DFT results

Task: estimate the r2SCAN+U+rVV10 result for orthorhombic Fe5Li3Na2O10 (space group Pna21, orthorhombic).
Answer: net spin moment 0.00 μB per atom

Task: estimate the r2SCAN+rVV10 result for cubic Ag2S (space group Pn-3m, cubic).
Answer: net spin moment 0.00 μB per atom

Task: estimate the r2SCAN result for beta-Al3Y.
Answer: net spin moment 0.00 μB per atom

Task: estimate the r2SCAN result for orthorhombic B4ErRh4 (space group Ccce, orthorhombic) (remark: 4f moments left out).
Answer: net spin moment 0.00 μB per atom
Measurements on B4ErRh4 (P42/nmc) find a saturation moment per atom of 0.944 μB (saturation moment, printed per Er).